Q: What does DFT (PBE) give for the monoclinic gallium oxide(110) surface (12.0 Å film) (remark: doubtful: the cells may differ in a second way, such as a distortion that only some of them made, so their differences needn't come from the stated change)?
A: The conduction band minimum below the vacuum level is 4.99 eV.
Measurements on Ga2O3 (C2/m) find an electron affinity of 4 eV.

Task: estimate the PBE+D3(BJ) result for a sheet of monoclinic germanium phosphide (GeP) (C2/m) (1 layer) (remark: doubtful: the result may owe much to the strain of another method's geometry).
Answer: conduction band minimum below the vacuum level 4.13 eV

Q: What does SCAN give for the wurtzite aluminum nitride(11$\bar{2}$0) surface (9.4 Å film)?
A: The conduction band minimum below the vacuum level is 2.64 eV.
Experiment gives AlN (P63mc) an electron affinity of 1.9 eV.

Task: estimate the DFT (PBE) result for the (110) surface of 3C-SiC (F-43m) (20.1 Å film, hydrogen-capped).
Answer: conduction band minimum below the vacuum level 3.51 eV

Q: What does DFT (PBE) give for the orthorhombic VNbO$_4$(100) surface (Imm2) (4.0 Å film)?
A: The conduction band minimum below the vacuum level is 3.94 eV.

Task: estimate the B3LYP result for the monoclinic ordered YSc$_{1.5}$Al$_{0.5}$N$_3$(010) surface (C2/m) (14.6 Å film).
Answer: conduction band minimum below the vacuum level 1.62 eV

Q: What does PBEsol+D3(BJ) give for a sheet of BeCl2 (P-3m1) (2 layers)?
A: The conduction band minimum below the vacuum level is 1.73 eV.

Task: estimate the DFT (PBEsol) result for the orthorhombic ordered Ga$_{0.25}$Al$_{0.75}$N(100) surface (Pmn2$_1$) (7.8 Å film).
Answer: conduction band minimum below the vacuum level 3.29 eV